- In3Te (Imma): r2SCAN+rVV10 total magnetic moment per atom 0.00 μB/atom
- Pd6AuZn (C2/m): r2SCAN meta-GGA total magnetic moment per atom 0.00 μB/atom
- monoclinic MgScAlO4 (P2/m, no. 10): r2SCAN meta-GGA total magnetic moment per atom 0.00 μB/atom
- karrooite (magnesium dititanate) (Cmcm, no. 63): HSE06 hybrid DFT total magnetic moment per atom 0.00 μB/atom
- rhombohedral Sc5SbTe4 (R-3m, no. 166): r2SCAN+rVV10 total magnetic moment per atom 0.00 μB/atom
- ZnIn2SnSb4 (I-4): r2SCAN+rVV10 total magnetic moment per atom 0.00 μB/atom
- LuAu2In (Fm-3m): r2SCAN meta-GGA total magnetic moment per atom 0.00 μB/atom
- tetragonal CdZn15Be16Te32 (I-4m2, no. 119): HSEsol total magnetic moment per atom 0.00 μB/atom
- tetragonal W2Ga5 (P4/mbm, no. 127): r2SCAN meta-GGA total magnetic moment per atom 0.00 μB/atom
- monoclinic Hf2Ta3Si4 (P21/c, no. 14): r2SCAN meta-GGA total magnetic moment per atom 0.00 μB/atom
- PdGeSb (P21/c): r2SCAN+rVV10 total magnetic moment per atom 0.00 μB/atom
- tetragonal NaAgO (I4/mmm, no. 139): r2SCAN meta-GGA total magnetic moment per atom 0.00 μB/atom
- tetragonal Ga3GeAs4 (I-42m, no. 121): r2SCAN+rVV10 total magnetic moment per atom 0.00 μB/atom
- LiMg2 (I4/mmm): r2SCAN meta-GGA total magnetic moment per atom 0.00 μB/atom
- tetragonal AgCuCdSiTe4 (I-4, no. 82): r2SCAN meta-GGA total magnetic moment per atom 0.00 μB/atom
- monoclinic LiGe2VO6 (C2/c, no. 15): r2SCAN+U total magnetic moment per atom 0.00 μB/atom